Crystal  Case  Theory  Remark  Result
Pd on W's site in amorphous W50Si20N30  mean over sites  DFT (r2SCAN)  not checked against measurements; a learned potential made the glass; only 1 site gave a value; sites were chosen for an easy hop of the host's atom  binding energy to a neighbouring W vacancy (positive if they attract) 0.36 eV; activation energy of the vacancy hop relative to W's own (barrier difference less binding) -1.40 eV
K substituted at the W position in non-crystalline W64B20N16  averaged over the different sites  RPBE on r2SCAN geometries  not checked against measurements; a learned potential made the glass; only 1 site gave a value; sites were chosen for an easy hop of the host's atom  binding energy to a neighbouring W vacancy (positive if they attract) 1.34 eV